DFT results

Compound & Case & Theory & Remark & Result \\
\hline
calcium-doped Hf$_{0.75}$Zr$_{0.25}$O$_{2}$ in the polar Pca2_1 phase, Ca on 3.12% of cation sites with compensating V_O on 1.56% of O sites & σ = 0, Hf$_{23}$Zr$_{8}$CaO$_{63}$ SQS (one configuration), monodomain, direction 1 = longest axis, direction 3 = +P defined from the fluorite structure & DFT (LDA) & not checked against measurements & piezoelectric constant e33 -1.44 C/m²; piezoelectric constant e31 -0.97 C/m²; piezoelectric constant e32 -1.43 C/m²; piezoelectric constant e15 -0.12 C/m²; piezoelectric constant e24 0.69 C/m² \\
amorphous SiO2 with 2.1 OSiMe3 and 2.1 OH per nm² & surface C atom (bonded to 3 H, and to C of the adsorbate; 0.2 Å below the adsorbate-free surface's top heavy atom) beside reacted 2,2,6,6-tetramethyl-3,5-heptanedione (enol) (turned into C12H23O2 (with CH3 from the slab, on Si)), coverage 0.69 per nm² & HSE06 ΔSCF on r2SCAN+rVV10 geometries & its lab check passed, but had no case like this; one small patch, and a learned potential made the glass; the surface is metastable, as it has a lower form; other products may be lower & core-level C 1s binding energy (from the vacuum level of the adsorbate-free surface, calibrated to one measured line) 289.02 eV \\